- 2H-Si: LDA lowest zone-center optical phonon frequency (negative if imaginary) 93.98 cm^-1
- ScAgO (P4/nmm), lattice fixed to that of LuAgO: MACE-MPA-0 (machine-learned potential) lowest zone-center optical phonon frequency (negative if imaginary) 53.27 cm^-1
- Cu<sub>2</sub>In (C2/c): r2SCAN lowest zone-center optical phonon frequency (negative if imaginary) 45.31 cm^-1
- TiPt2Ni (P4/mmm): SevenNet-l3i5 (machine-learned potential) lowest zone-center optical phonon frequency (negative if imaginary) 55.58 cm^-1